Mo replacing Gd (site 2 of 2) in bixbyite Gd2O3 (site fraction 1/16) was studied in HISS (remark: doubtful), where its calculated largest spacing between adjacent energy levels near the Fermi level equals 3.146 eV. As measured, undoped Gd2O3 (Ia-3) has a band gap of 5.3 eV (approximate). Nb2CN in Cmc21, No. 36 was studied in DFT-r2SCAN, where its length of lattice vector a equals 5.723 Å, its unit-cell parameter b equals 6.003 Å and its c equals 5.206 Å. A neutral Hf vacancy defect in Hf2PtS6 in P-3m1, No. 164 (supercell size: 36 atoms, reference: pure elements) was studied in rVV10 (remark: doubtful), where its ΔEf equals 8.39 eV. A (100) slab of LaMn2SiN in Cmcm, No. 63 (d_slab = 5.7 Å) was studied in DFT-PBEsol (remark: not the ground state), where its net magnetization equals 0.75 μB/atom. Ge replacing Si in La2AlSi in Pmc21, No. 26 (site fraction 1/8) was studied in DFT-r2SCAN, where its substitution energy E_sub equals -0.33 eV. Au3Ag2In4 in P3m1, No. 156 was studied in DFT-HSE06 (remark: doubtful), where its average DOS within approximately ±0.2 eV of the Fermi level equals 0.302 states/eV per atom. Within DFT-PBEsol, a (10-10) slab of Co4ZnGa3 in R-3m, No. 166 (d_slab = 5.8 Å) is found to have a net magnetization of 0.23 μB/atom. A (11-20) slab of Mn2ZnC in R3m, No. 160 (d_slab = 4.2 Å) was studied in DFT-PBEsol, where its surface formation energy equals 2.39 J m-2. Rh replacing Pd in Ca2PdH4 in I4/mmm, No. 139 (site fraction 1/5) was studied in PBEsol+DMFT, where its largest screened d-shell local moment in the paramagnetic phase equals 0.366 μ_B and its largest instantaneous d-shell moment m_inst equals 1.033 μ_B. A (110) slab of Mn2FeGa in F-43m, No. 216 (d_slab = 4.0 Å) was studied in PBEsol+SOC, where its surface formation energy equals 2.55 J m-2. The (010) surface of La4AuBr5 in C2/m (8.1 Å film) was studied in vdW-DF2, where its vacuum work function equals 2.97 eV. A (010) slab of Ba6PtS5 in C2/m, No. 12 (d_slab = 13.4 Å) was studied in DFT-PBEsol, where its ionization energy equals 3.98 eV. Sc4Ge3 in I-43d, No. 220 was studied in PET-OMAD-S (machine-learned potential), where its Hill-averaged shear modulus GH equals 49.56 GPa, its E_VRH equals 123.6 GPa, its c11 equals 174.2 GPa, its c12 equals 35.12 GPa, its c44 equals 39.40 GPa and its VRH Poisson's ratio equals 0.247. Mg2Cd8S6Te3Se in Pm was studied in revM06, where its calculated VBM–CBM gap equals 2.68 eV. A neutral Ag-on-Ga antisite defect (site 2 of 3) in Mg2AgGa8 in P4/mmm, No. 123 (supercell size: 33 atoms, reference: pure elements) was studied in DFT-HSE06 (remark: doubtful: it includes the strain energy of another functional's geometry), where its ΔEf equals -0.15 eV. Within DFT-PBEsol, the (110) surface of RbKCdO2 in I4mm (11.3 Å film) is found to have a surface formation energy of 0.16 J m-2.